Computed values

r2SCAN run on InRhO4 in No. 14 finished: lowest optical phonon at the zone centre (negative if imaginary) = 101.4 cm⁻¹